PBEsol predicts that a neutral Y interstitial in SrCa2YPt [P4/mmm] (30-atom cell, from the pure elements) (remark: doubtful: the cell, or its vacuum, may be too small for this result) has a defect formation energy of 0.13 eV.
HSE06+D3 gives a 2D form of MgWO4 [C2/c, monoclinic] (1 ML) a cleavage energy of 0.31 J/m².
r2SCAN+D4 gives a V_Ga^0 center in SrCuGaSi2 [I-4m2, tetragonal] (25-atom supercell) a density of states within about 0.4 eV of the Fermi level of 0.246 states/eV per atom.
PBEsol gives an In_Zr^0 center in ZrInSb2 [Amm2, orthorhombic] (24-atom supercell) a density of states within about 0.4 eV of the Fermi level of 0.449 states/eV per atom.
LDA predicts that a (10-11)-oriented Ca3N2 surface [P-3m1, trigonal] (thickness t = 14.8 Å) has a surface energy of 0.84 J/m².
r2SCAN-L gives LaNiCuSi2 [I-4m2] a density of states within about 0.2 eV of the Fermi level of 0.445 states/eV per atom.
HSE06 gives the (111) surface of Ti6In2N [Fm-3m] (4.8 Å film) a work function of 4.62 eV.
PBEsol predicts that ScPtPdIn [F-43m, cubic] has a lowest optical phonon at the zone centre (negative if imaginary) of 84.42 cm⁻¹.